Computed values

## RuAl (CsCl prototype), Σ3 (111)[1-10] symmetric tilt grain boundary, Ta on Al site, Γ = 1/0.62 atoms/nm²
r²SCAN results
remark: not checked against measurements
energy of the solute at its most stable segregation site minus that on a substitutional site in bulk RuAl: 0.62 eV